DFT-HSE06 gives Ag₂Sc₃ (No. 164) (remark: doubtful: it includes the strain energy of another functional's geometry) an enthalpy of formation of -0.06 eV/atom.

DFT-HSE06 predicts that Cd₂O₆PY (No. 148) has a theoretical density of 6.571 g/cm3, a mean distance to the closest neighbouring atom of 1.871 angstrom, a lattice constant a of 5.387 angstrom, a length of lattice vector c of 13.29 angstrom and a mean P-site bond distance (CN = 6) of 1.722 angstrom.